DFT results

- Hg0.5625Cd0.0625Mg0.375Te/CdTe on CdTe(110): HSE06 + SOC conduction band step from Hg0.5625Cd0.0625Mg0.375Te to CdTe 0.349 eV, valence band step from CdTe to Hg0.5625Cd0.0625Mg0.375Te 0.053 eV, calculated band gap of Hg0.5625Cd0.0625Mg0.375Te 0.865 eV, calculated band gap of CdTe 1.266 eV
- GaN/In0.1875Al0.8125N heterostructure, strained to Al0.9375Ga0.0625N (0001): HSE06 + SOC conduction band step from GaN to In0.1875Al0.8125N 0.192 eV, calculated band gap of GaN 3.322 eV, calculated band gap of In0.1875Al0.8125N 3.616 eV
- Sr0.5Pb0.5ZrO3/SrHfO3 heterostructure, strained to PbZr0.5Hf0.5O3 (001): a dielectric-dependent hybrid + SOC (remark: this method failed a lab check: barrier for electrons) conduction band step from Sr0.5Pb0.5ZrO3 to SrHfO3 0.832 eV
- Al0.25Ga0.75P/Al0.875Ga0.125As0.0625P0.9375 heterostructure, strained to In0.0625Ga0.9375P (001): HSE06 + SOC conduction band step from Al0.25Ga0.75P to Al0.875Ga0.125As0.0625P0.9375 -0.348 eV, valence band step from Al0.875Ga0.125As0.0625P0.9375 to Al0.25Ga0.75P 0.339 eV, calculated band gap of Al0.25Ga0.75P 2.202 eV, calculated band gap of Al0.875Ga0.125As0.0625P0.9375 2.192 eV